At the r²SCAN level, the (100) facet of tetragonal BaIn2SiGe in I4mm (9.2 Å thick) (remark: doubtful: it includes the strain energy of another functional's geometry) shows a surface energy per unit area of 0.4 J/m².
At the PET-MAD-S 1.6 (machine-learned potential) level, trigonal ScGaAs2 in P3m1 shows a highest zone-center phonon frequency of the computed cell of 283.0 cm-1.
According to Stillinger-Weber (force field), monoclinic Zn5HgS6 in Pm has a volume per atom of 21 Å3/atom.
According to DFT-LDA, a B-on-C substitution (B_C) in rhombohedral TaNbCN in R3m (1 in every 7 substituted) has a substitutional energy of 0.2 eV.
According to PBE+D3(BJ), an I-on-Te substitution (I_Te) (site 3 of 3) in monoclinic La4S3Te3 in Cm (1 in every 9 substituted) (remark: doubtful) has a lattice parameter c of 19.33 angstrom.
At the MACE-MPA-0 (machine-learned potential) level, V substituting for Zr in ZrMoS3Te in P3m1 (1 in 4) (remark: doubtful: it includes the strain energy of another functional's geometry) shows a substitutional energy of 1.0 eV.
At the r²SCAN level, a freestanding sheet of Ga3Se2S shows an ionization potential (IP) of 6.3 eV.
At the Stillinger-Weber (force field) level, orthorhombic Cd2HgSSe2 in Imm2 shows a K0 of 57 GPa.